crystal & space group & case & method & remark & total energy minus that of the I$\bar{4}$2m configuration in which 100% of pairs are unlike [meV atom⁻¹] \\
\hline
Na$_2$ZnSnSe$_4$ & I$\bar{4}$2m & I$\bar{4}$2m-ordered, unlike-pair fraction 33% & HSEsol & doubtful: it includes the strain energy of another functional's geometry & 58.54 \\
K$_2$CdSiTe$_4$ & I$\bar{4}$2m & I$\bar{4}$2m-ordered, unlike-pair fraction 33% & hybrid DFT (HSE06) & - & 82.06 \\